First-principles data

- MoH2Cp2 adsorbed on Mo(111): rev-vdW-DF2 (remark: this method missed its lab check on binding energies; an adsorbate's ring lies on the surface, and has nearly left its metal; some starts fell apart, so it may be short-lived) harmonic Gibbs free energy of adsorption at 10 Pa and 200 °C -4.04 eV, harmonic Gibbs free energy of adsorption at 10 Pa and 300 °C -3.76 eV, harmonic Gibbs free energy of adsorption at 10 Pa and 400 °C -3.48 eV